DFT results

Calculations on a (110) film of SrF2 (about 8 Å thick, with Pb for the outermost Sr) with PBE yield an electron affinity of 1.71 eV.
With PBEsol, we obtain for the (001) surface of low cristobalite (silica) (d_slab = 5.2 Å) an electron affinity of 4.63 eV. Experiment gives SiO2 (amorphous) an electron affinity of 0.9 eV (298 K).
Calculations on a two-dimensional crystal of Cd2AsPSe6 with WC (remark: doubtful) yield an electron affinity of 4.62 eV.
With HSE06@PBE, we obtain for a two-dimensional crystal of ordered InSe0.5S0.5 (P6_3mc, No. 186) (3-layer) (remark: doubtful) an electron affinity of 4.32 eV.
Calculations on a (001) thin film of strontium telluride (SrTe) (thickness of about 13 Å, with substitution of the outermost Sr by Ca) with PW91 yield an electron affinity of 2.39 eV.
Calculations on a (11-20)-oriented Si3C surface (P3m1, No. 156) (d_slab = 6.8 Å) with PBEsol yield an electron affinity of 4.55 eV.
Calculations on a sheet of Bi3SbTe6 (Cm) (2 layers) with LDA yield an electron affinity of 4.72 eV.
With r²SCAN, we obtain for a two-dimensional crystal of 1T-hafnium diselenide (2-layer) an electron affinity of 5.03 eV.
With PBEsol, we obtain for a (11-20)-oriented InGaAlAs3 surface (P3m1, No. 156) (d_slab = 8.2 Å) an electron affinity of 4.07 eV.
With PBE+D3(BJ), we obtain for a two-dimensional crystal of MoSeTe (R3m, No. 160) (3-layer) (remark: doubtful) an electron affinity of 5.04 eV.
Calculations on the (110) surface of zinc-blende AlP (F-43m) (11.6 Å film) with PBEsol+D3(BJ) yield an electron affinity of 4.78 eV.
Calculations on the (100) surface of In2TeS (Pmn21) (8.4 Å film) with PBE yield an electron affinity of 4.37 eV.
With PBE, we obtain for the (100) surface of TiSiO4 (Pmn21) (5.7 Å film) an electron affinity of 4.48 eV.
With PBE, we obtain for the (100) surface of PdSeS (Pca21) (5.8 Å film) an electron affinity of 4.66 eV.
Calculations on a (11-20)-oriented ordered CdSe0.5Te0.5 surface (P3m1, No. 156) (d_slab = 4.4 Å) with HSEsol yield an electron affinity of 3.20 eV.
Calculations on a (10-10)-oriented PbZnSSe surface (P6_3mc, No. 186) (d_slab = 10.2 Å) with HSE06@PBE yield an electron affinity of 3.85 eV.